At the HSE06 level, a complex of Si-site Ga and a Si antisite on the C site in 4H-carborundum (global-minimum configuration found for each charge state) (remark: the pair may not be bound; not checked against measurements) shows a change in formation energy at a hydrostatic volume change of -1.5% (charge -1, Fermi level at the valence band top) of 426 meV, a change in formation energy at a hydrostatic volume change of +1.5% (charge -1, Fermi level at the valence band top) of -417 meV, a change in formation energy at -2% biaxial strain in the (001) plane (charge -1, Fermi level at the valence band top) of 927 meV, a change in formation energy at +2% biaxial strain in the (001) plane (charge -1, Fermi level at the valence band top) of -1065 meV, a change in formation energy at -1% strain under uniaxial stress along [100] in the most favourable orientation (charge -1, Fermi level at the valence band top) of 121 meV and a change in formation energy at +1% strain under uniaxial stress along [100] in the most favourable orientation (charge -1, Fermi level at the valence band top) of -247 meV.
At the HSE06 level, a complex of O-site C and Si-site Ge in alpha-quartz silicon(IV) oxide (global-minimum configuration found for each charge state) (remark: the supercell may bias an open shell's anisotropy; not checked against measurements) shows a change in formation energy at a hydrostatic volume change of -1.5% (charge -1, Fermi level at the valence band top) of 37 meV, a change in formation energy at a hydrostatic volume change of +1.5% (charge -1, Fermi level at the valence band top) of -36 meV, a change in formation energy at -2% biaxial strain in the (001) plane (charge -1, Fermi level at the valence band top) of 104 meV, a change in formation energy at +2% biaxial strain in the (001) plane (charge -1, Fermi level at the valence band top) of -111 meV, a change in formation energy at -1% strain under uniaxial stress along [100] in the most favourable orientation (charge -1, Fermi level at the valence band top) of 14 meV and a change in formation energy at +1% strain under uniaxial stress along [100] in the most favourable orientation (charge -1, Fermi level at the valence band top) of -54 meV.